4H-silicon carbide in P6_3mc, gallium atom occupying a silicon lattice site neighboring a magnesium atom occupying a silicon lattice site (GaSi–MgSi), 4H host, one h and one k site of the Si sublattice, 0 charge state, spin-3/2, near-Cs symmetry / r²SCAN on HSE06 geometries (remark: such values missed their lab check; not corrected for spin contamination; values under 150 MHz may be the supercell's) / axial ZFS D_SS from the spin-spin interaction alone: -321 MHz / magnitude of the zero-field splitting parameter E (spin-spin contribution only): 13 MHz
cassiterite (tin dioxide), cadmium atom occupying a tin lattice site (CdSn), charge state 0, spin S = 1, roughly D2h local symmetry / DD-PBE0 on HSE06 geometries (remark: such values missed their lab check; not corrected for spin contamination; values under 150 MHz may be the supercell's) / axial ZFS D_SS from the spin-spin interaction alone: -954 MHz / magnitude of the zero-field splitting parameter E (spin-spin contribution only): 8 MHz